First-principles data

According to MACE-MPA-0 (machine-learned potential), Zr2AuC in R-3m has a formation energy of -0.7 eV/atom.
At the SevenNet-l3i5+D3(BJ) (machine-learned potential) level, CaMg5P4 in P-3m1 shows a formation energy of -0.8 eV/atom.
At the DFT (LDA) level, CaIn2P2 (calcium indium phosphide) in R-3m shows a formation energy of -0.6 eV/atom.
According to DFT-HSE06, LaZrAg2Sb2 (lanthanum zirconium silver antimonide) in P-3m1 has a formation energy of -0.6 eV/atom.
According to DFT-HSE06, HfTi3N2 (hafnium titanium nitride) in Imma has a formation energy of -1.4 eV/atom.
At the DFT-PBEsol level, SbO2 in C2/m (remark: doubtful: it includes the strain energy of another functional's geometry) shows a formation energy of -0.9 eV/atom. When Sb2O4 (cervantite, Pna21) is measured, the formation enthalpy is -907.5 kJ/mol (298.15 K).
At the AM05 level, Ti2RhAl3 intermetallic in P3m1 shows a formation energy of -0.3 eV/atom.
According to DFT-HSE06, Ge4Sn3C in Pm has a formation energy of 0.4 eV/atom.
At the MACE-MPA-0 (machine-learned potential) level, TiW6 in R-3m shows a formation energy of -0.1 eV/atom.
According to DFT-HSE06, BaZn2GaSi (barium zinc gallium silicide) in I4mm has a formation energy of -0.3 eV/atom.
According to DFT (LDA), CdHg2Se2Te in Cmc21 (remark: doubtful: it includes the strain energy of another functional's geometry) has a formation energy of -0.3 eV/atom.
According to DFT (LDA), Ni2GeSi in Pmn21 (remark: doubtful: it includes the strain energy of another functional's geometry) has a formation energy of -0.5 eV/atom.
According to DFT-HSE06, CoRhAs2 in Pmn21 has a formation energy of -0.4 eV/atom.
At the DFT-r2SCAN level, Mg3CdTe2S2 in Cmm2 shows a formation energy of -1.1 eV/atom.
According to DFT-PBEsol, ZrPt2Cu intermetallic in I4/mmm has a formation energy of -0.8 eV/atom.
At the PBEsol+D3 level, MgCd5Se4Te2 in P3m1 shows a formation energy of -0.5 eV/atom.
At the DFT-HSE06 level, Ti2VAu in Ama2 (remark: doubtful: it includes the strain energy of another functional's geometry) shows a formation energy of -0.3 eV/atom.
At the BLYP level, ZnGaSn intermetallic in Fmmm (remark: doubtful: it includes the strain energy of another functional's geometry) shows a formation energy of 0.2 eV/atom.
At the r²SCAN+D3(BJ)-ATM level, GaScIn2N4 in C2/m shows a formation energy of -0.6 eV/atom.
According to DFT-r2SCAN, Mg2AuNi intermetallic in P4/mmm has a formation energy of -0.3 eV/atom.
At the DFT-HSE06 level, In2Ga2AsSb3 in Pm shows a formation energy of -0.2 eV/atom.
According to DFT-r2SCAN, BaAl2Se4 (barium aluminum selenide) in I422 has a formation energy of -1.5 eV/atom.
According to DFT-r2SCAN, LuZrSbO6 in P312 has a formation energy of -2.9 eV/atom.
According to DFT-HSE06, Cu3Sn intermetallic in Pm-3m has a formation energy of 0.0 eV/atom. In the lab, Cu3Sn (phase not stated) shows a formation enthalpy of -8 kcal/mol (298 K).
According to SevenNet-0 (machine-learned potential), Ti2NiB2 (titanium nickel boride) in Cmmm has a formation energy of -0.8 eV/atom.
At the r²SCAN+D3(BJ) level, stannite-type Cu2CdGeTe4 (remark: doubtful: it includes the strain energy of another functional's geometry) shows a formation energy of -0.2 eV/atom.
At the SevenNet-0 (machine-learned potential) level, TiNbNi2Zn2 intermetallic in P-3m1 shows a formation energy of -0.3 eV/atom.
According to SCAN+rVV10, PbSn4S5 (lead tin sulfide) in R-3m has a formation energy of -0.5 eV/atom.
According to DFT-r2SCAN, LaCoAl intermetallic in C2/m has a formation energy of -0.3 eV/atom.
At the MACE-MPA-0 (machine-learned potential) level, MoZr2TiN4 (molybdenum zirconium titanium nitride) in Cmmm shows a formation energy of -1.3 eV/atom.
At the DFT (LDA) level, Rb2SiSe3 in P-1 (remark: doubtful: it includes the strain energy of another functional's geometry) shows a formation energy of -1.0 eV/atom.
At the MACE-MPA-0 (machine-learned potential) level, InB5P3Sb3 in P3m1 shows a formation energy of 0.1 eV/atom.